Simulation summary

pristine molybdenum (110) substrate, surface Mo atom (bonded to H and 10 Mo; level with the adsorbate-free surface's top heavy atom; one of 6 alike) beside reacted PH3 (split into P (on Mo) and 3 × H (on Mo)), coverage 0.89 × 10¹⁴ cm⁻²
functional: r2SCAN ΔSCF on r2SCAN+rVV10 geometries
remark: its lab check passed, but had no case like this; other products may be lower
Mo 3d5/2 core-level binding energy relative to EF (calibrated against one experimental peak): 227.74 eV
EB(Mo 3d5/2) − EB(substrate Mo 3d5/2): -0.16 eV
initial-state component of the Mo 3d5/2 binding energy shift with respect to the substrate line: -0.03 eV
final-state contribution to the Mo 3d5/2 core-level shift relative to the substrate peak: -0.13 eV

bare Cu(111), Mo atom (in Cl3MoO; bonded to O and 3 Cl, and to 2 Cu of the surface) of the adsorbed product of the step MoOCl4 → MoOCl3* + Cl*, coverage 1.14 per nm²
functional: RPBE ΔSCF on r2SCAN+rVV10 geometries
remark: its lab check passed, but had no case like this; may be in another magnetic state; its calibration, in a metal, may not carry over; the product may have lower forms; less sure for a transition metal in a compound
Mo 3d5/2 core-level binding energy relative to EF (calibrated against one experimental peak): 228.70 eV